Calculated properties

SiBS3 [P-3, trigonal] was studied in r2SCAN, where its r2SCAN electronic dielectric constant equals 5.11. Within r2SCAN, α-CdSO4 [Pmn21] is found to have a r2SCAN electronic dielectric constant of 2.99. Within r2SCAN, Ag2BeCl4 [Fd-3m, cubic] is found to have a r2SCAN electronic dielectric constant of 3.64. Cs3(HF2)2I [Amm2] was studied in r2SCAN, where its r2SCAN electronic dielectric constant equals 2.50. Na3LiMo2O8 [C2/c, monoclinic] was studied in r2SCAN, where its r2SCAN electronic dielectric constant equals 2.84. Within r2SCAN, M'-type YTaO4 is found to have a r2SCAN electronic dielectric constant of 4.30.